First-principles data

compound & symmetry & case & theory & remark & result \\
\hline
TaReSi & P-62m & r2SCAN structure & r²SCAN + spin-orbit coupling & - & average Fermi velocity 2.74 ×10⁵ m/s \\
a-InGaZnO$_4$ model prepared by cooling at 270 K/ps & - & O atom (bonded to 2 In and 1 Zn; 3.61 Å from the defect) at an O vacancy holding two H (charge 0; as two H on metals; the missing O was bonded to 2 In and 1 Ga; nearest metals Ga at 1.8 Å, In at 2.3 Å, Zn at 2.8 Å, In at 2.9 Å and Zn at 3.5 Å) & HSE06 on r²SCAN geometries & such values missed their lab check; a learned potential made the glass; includes a lasting rearrangement of the glass & NQCC C_Q for ¹⁷O 4.42 MHz \\
gaseous GeH(NH3) & - & name: amminehydridogermanium & ωB97M-V//ωB97X-D3(BJ) & not checked against measurements & electron affinity (adiabatic, anion in loosely held pieces) 0.50 eV \\
orthorhombic W-Pt compound WPt$_2$ & Immm, No. 71 & structure optimized with r2SCAN, axes chosen so that c > b > a & HSE06 & - & Sharvin conductance per unit area through the (111) plane 0.983 ×10¹⁵ S/m² \\
cubic titanium nitride (TiN) & Fm-3m, No. 225 & S$_{i}$ center, S_N plus the kicked-out N atom, p_S$_2$ = 1 bar, competing compounds not considered & r2SCAN & not checked against measurements; the small cell strains the interstitial, raising its energy & log10 of the equilibrium concentration of dissolved S in atoms per host atom at 100 °C -96.0; log10 of the equilibrium concentration of dissolved S in atoms per host atom at 400 °C -55.2; log10 of the equilibrium concentration of dissolved S in atoms per host atom at 800 °C -36.2 \\
monoclinic (P21/c) ZrO2 with Cr on 12.5% of the cation sites and compensating vacancies on 3.12% of the O sites & - & stress-free, one quasi-random Zr28Cr4O62 cell & HSE06 & not checked against measurements & mean high-frequency relative permittivity 4.54 \\
Al3Zr & I4/mmm & interstitial H, D023 structure & RPBE & not checked against measurements & E$_f$ − E$_f$,min for H sites, Al-rich limit bounded by zero native defect formation energy 0.08 eV; E$_f$ − E$_f$,min for H sites, Zr-rich limit bounded by zero native defect formation energy 0.00 eV; relative formation energy of H (most stable site = 0) at chemical potentials midway between the two limits 0.00 eV \\
CuInP$_2$S$_6$-structured CuInP$_2$S$_6$ in the monolayer limit & - & at +2% biaxial strain, uniform polarization reversal at fixed lattice, at the transition state & r²SCAN+rVV10 & not checked against measurements & minimum In–S distance for 6-fold coordinated In 2.59 Å; longest In–S bond length (6-fold coordinated In) 2.84 Å; minimum Cu–S distance for 6-fold coordinated Cu 2.31 Å; longest Cu–S bond length (6-fold coordinated Cu) 3.36 Å \\
O-site vacancy in 1:1 Ga:Zn amorphous oxide (cation atomic ratio) & - & 162-atom supercell, sample 7 & HISS + transition-state theory with r²SCAN prefactors & a learned potential made the glass; not checked against measurements & lg(D / cm² s⁻¹) at 100 °C for q = +2 -27.9; lg(D / cm² s⁻¹) at 200 °C for q = +2 -22.1; lg(D / cm² s⁻¹) at 300 °C for q = +2 -18.4; lg(D / cm² s⁻¹) at 400 °C for q = +2 -15.8 \\
the aqueous cleavage of the Si-O bond of Si(OH)3-OB(OH)2 (a cluster model of borosilicate glass) by OH⁻ & - & 3 further explicit waters, etchant at 1 mol/L, associative path & DLPNO-CCSD(T)/CBS//B3LYP-D4 plus ωB97M-V/SMD solvation & this method missed its lab check & G(reactant complex) − G(separated reactants) at 25 °C -27.3 kJ mol⁻¹; G(TS1) − G(separated reactants) for Si–O bond formation with H transfer at 25 °C 32.4 kJ mol⁻¹; Gibbs free energy of the intermediate (adduct) relative to the separated reactants at 25 °C 0.0 kJ mol⁻¹; Gibbs energy at 25 °C of the second transition state, where the silicon–oxygen bond breaks, referenced to infinitely separated reactants 17.0 kJ mol⁻¹; Gibbs free energy of the product complex relative to the separated reactants at 25 °C -29.6 kJ mol⁻¹ \\
adsorbed N$_2$H$_4$ on a hydroxylated rutile SnO$_2$(110) slab with 4.7 terminal OH and 4.7 bridging OH per square nanometre & - & not dissociated, surface concentration 0.78E14 cm-2 & HSE06-D3//r²SCAN+rVV10 & not checked against measurements; depends on the slab's thickness & adsorption energy, negative when adsorption is favourable -0.70 eV \\
single Sb adatom on the Ru(0001) surface & - & - & RPBE & the same calculation in r2SCAN+rVV10 missed its lab check on barriers & surface migration energy by the hopping mechanism, easiest direction 0.147 eV \\
reaction Hf(NCO)$_4$(g) → Hf(NCO)$_3$(g) + NCO(g) & - & - & B2GP-PLYP-D3(BJ)//ωB97X-D3(BJ) & not checked against measurements & bond cleavage energy at 0 K 5.73 eV \\
gas-phase ligand exchange RuCp2 + AlH3 → RuHCp + AlH2Cp & - & - & transition-state theory with Eckart tunneling on ωB97M-V//ωB97X-D3(BJ) & not checked against measurements; in ωB97M-V at 300 °C it's limited by the products' separation, so only an upper bound; one step's saddle wasn't found in DFT & common logarithm of the limiting high-pressure reaction probability per collision at 100 °C -34.8; common logarithm of the limiting high-pressure reaction probability per collision at 200 °C -26.7; common logarithm of the limiting high-pressure reaction probability per collision at 300 °C -21.4; common logarithm of the limiting high-pressure reaction probability per collision at 400 °C -17.7 \\
amorphous form of Ga$_2$O$_3$ & - & O vacancy (charge +1; the missing O was bonded to 2 Ga; nearest metals Ga at 1.7 Å, Ga at 1.9 Å, Ga at 3.0 Å, Ga at 3.5 Å and Ga at 3.6 Å) & HSE06 on r²SCAN geometries & not checked against measurements; a learned potential made the glass; this form is never the stable one in HSE06 & rms EPR linewidth ΔB$_{rms}$ (whole pattern, In, Ga and H hyperfine structure) 119.8 mT; standard deviation of the complete electron paramagnetic resonance line shape from hyperfine coupling to all indium, gallium and hydrogen nuclei but the single largest contributor 5.3 mT; spin participation ratio (as a fraction of a cell of about 180 atoms) 0.023 \\
surface reaction TaHCl$_4$_ads + H_ads → TaCl$_4$_ads + H$_2$_ads on Al-terminated Al$_3$Ta(110) & - & - & r²SCAN+rVV10//rev-vdW-DF2 & this method puts whole depositions too far uphill; the program warned about an electronic state & ΔE$_{rxn}$ (species adsorbed separately) -0.30 eV \\
stepped silicon (001)-(2×1) surface, rebonded SB edge structure, all other surface sites capped by H & - & reaction SiHCl3(g) → SiCl3* + H* (dissociative adsorption) at two neighbouring rebonded atoms at a step's foot (bare Si and bare Si), 4.73 nm² surface cell & transition-state theory on r²SCAN+rVV10 & this method missed its lab check on barriers & log10 of the reaction rate per free site in s⁻¹ from the gas at 1 Torr and 400 °C 3.4; log10 of the reaction rate per free site in s⁻¹ from the gas at 1 Torr and 600 °C 3.1; log10 of the reaction rate per free site in s⁻¹ from the gas at 1 Torr and 800 °C 3.0; log10 of the reaction rate per free site in s⁻¹ from the gas at 1 Torr and 1000 °C 2.9; log k (base 10, s⁻¹) referenced to the adsorbed state, T = 400 °C 12.0; log k (base 10, s⁻¹) referenced to the adsorbed state, T = 600 °C 12.1 \\
amorphous MgSiO$_3$ network & - & reaction Si-O + HF → Si-F + H-O of one molecule with one Si-O bond, for one 1.59 Å Si–O bond chosen for a low-energy transition state, attacked Si bonded to 4 O, leaving O bonded to 1 Si and 2 Mg at 90° and 135° to that bond & r²SCAN on r²SCAN+rVV10 geometries & the same calculation in r2SCAN+rVV10 missed its lab check on reaction energies; a learned potential made the glass; other bonds change too; the search is unsure in glasses with a metal; the attacked bond doesn't fully break; counted from a lower form of the glass & E(product) − E(empty glass) − E(free molecule) -0.28 eV \\
free-standing slab model of the anatase (I41/amd) TiO$_2$ (101) surface containing 4 cation layers & - & 2×1 lateral supercell (A = 39 Å²), top and bottom surfaces each carrying 2 NH$_3$ & r²SCAN+rVV10 & not checked against measurements; sensitive to the arrangement of H; the k-mesh can miss a band edge & bulk-referenced electron affinity (average of the two surfaces) 2.19 eV \\
gas-phase dissociative ionization e⁻ + Me2SO → CH3SO + CH3⁺ + 2 e⁻ & - & parent molecule: dimethyl sulfoxide & CCSD(T)//ωB97X-D3(BJ) & not checked against measurements & 0 K thermochemical threshold energy 12.05 eV \\
wurtzite Al0.75Sc0.25N with Ga on 8.33% of the cation sites & - & (0001) film at 0% biaxial strain, one quasi-random Al32Sc12Ga4N48 cell & r²SCAN+rVV10 & - & mean in-plane Born effective charge of Al (plane normal to c) 2.61 e; mean c-axis Born effective charge of Al 2.73 e; mean in-plane Born effective charge of Ga (plane normal to c) 2.65 e; mean c-axis Born effective charge of Ga 2.76 e; mean in-plane Born effective charge of Sc (plane normal to c) 2.99 e; mean c-axis Born effective charge of Sc 3.25 e \\
amorphous In-Ga-Zn oxide (In:Ga:Zn = 1:1:4) & - & Ga atom (neighbours O at 1.83, 1.86 and 1.92 Å; H at 1.56 Å; nearest metal Zn at 2.85 Å; 1.56 Å from the defect) at interstitial H (charge -1; as H on metal; nearest metals Ga at 1.6 Å, Zn at 2.6 Å, Zn at 2.9 Å, Zn at 3.0 Å and Zn at 3.0 Å) & HSE06 on r²SCAN geometries & such values missed their lab check; a learned potential made the glass; usually not the lowest form at this charge & nuclear quadrupole coupling constant C_Q of ⁷¹Ga 22.5 MHz; quadrupolar asymmetry parameter η$_Q$ 0.64 \\
hydroxylated wurtzite ZnO(0001), with 5.6 bridging OH per nm² & - & N atom (in C6H18HfN3; bonded to 2 C and Hf) of the adsorbed product of the step O-H* + Hf(NMe2)4 → O-Hf(NMe2)3* + HNMe2, coverage 0.92 per nm² & r²SCAN on r²SCAN+rVV10 geometries & the slab has an unscreened polarization field; the product may have lower forms & ground-state q$_{Bader}$(N) -1.30 e; atoms-in-molecules (AIM) charge on N with the core vacancy present and its charge counted -1.21 e; increase in the adsorbate's Bader electron population with the core hole (an overestimate of the charge transfer) 0.23 \\
amorphous SrTiO$_3$ network & - & reaction Ti-O + H2O → Ti-OH + H-O of one molecule with one Ti-O bond, at one 1.87 Å bond picked as typical, with the attacked Ti bonded to 4 O, and the leaving O to 2 Ti and 2 Sr at angles of 89°, 91° and 136° to the bond, in the product & r²SCAN+rVV10 & a learned potential made the glass; other bonds change too & Bader charge on Ti at the site of attack 2.17 e; QTAIM charge of the leaving O atom -1.32 e; Bader charge of the oxygen from the molecule -1.36 e; Bader charge on the transferred H atom 0.62 e \\
Mo(CO)6 on Si-terminated hexagonal MoSi2(10-11) & - & - & rev-vdW-DF2 & - & internal Mo-C bond length of the adsorbate 2.06 Å; internal C-O bond length of the adsorbate 1.15 Å \\
ScHCp2 adsorbed on Al/Sc-terminated Al3Sc(111) & - & - & rev-vdW-DF2 & this method missed its lab check & formation energy referenced to solid Sc and gas-phase CH$_4$ and H$_2$ 7.60 eV \\
hydroxylated (0001) surface of α-Al$_2$O$_3$ with a bridging OH coverage of 15.3 per nm² & - & ordered monolayer of the silanetriol C11H26O3Si (O-H* + R-Si(OH)3 → O-Si(OH)2R* + H2O, R = undecyl) & rev-vdW-DF2 & not checked against measurements; the silanes aren't cross-linked; a small difference, which magnifies errors & grafting energy per additional molecule between grafting densities of 3.41 and 5.11 nm⁻² (negative = favourable) 0.1 eV \\
non-crystalline SiO$_2$ of normal mass density from a bond-switching simulation & - & reaction Si-O + NH3 → Si-NH2 + H-O of one molecule with one Si-O bond, averaged over 3 representative bonds & r²SCAN+rVV10 & this method missed its lab check on reaction energies; the glass is a bond-switching model; at some sites the attacked bond doesn't fully break & E(product) − E(empty glass) − E(free molecule) 1.18 eV \\
appearance of I⁺ from gaseous CHBrI$_2$ under electron impact (co-products: CHBrI + 2 e⁻) & - & - & PBE0-D3(BJ)//ωB97X-D3(BJ) & - & 0 K thermochemical threshold energy 12.22 eV \\
gas-phase reaction MoBr4 → MoBr3 + Br & - & - & ωB97M(2)//PBE0-D3(BJ) & not checked against measurements & Δ$_r$H(298 K) 282.0 kJ mol⁻¹ \\
Co substituting for Al at the Σ5 (310)[001] symmetric tilt grain boundary in CsCl-type NiAl & - & 1.29 solute atoms per nm² & r2SCAN & - & closest Co-Al approach 2.37 Å; closest Co-Ni approach 2.47 Å; normal expansion relative to the clean grain boundary -0.03 Å; Co solute magnetic moment 1.76 μ_B \\
gas-phase oxidative addition Ir(C2H4)(acac) + H2 → IrH2(C2H4)(acac) & - & acac: acetylacetonate & ωB97X-D3(BJ) & - & interatomic distance across the former H–H bond in the product 1.45 Å; MBO of the cleaved H–H bond in the product 0.15; length of the newly formed Ir–H bond in the product 1.55 Å; MBO of the newly formed Ir–H bond in the product 0.85; q$_{Hirshfeld}$(Ir) in the product 0.16 e \\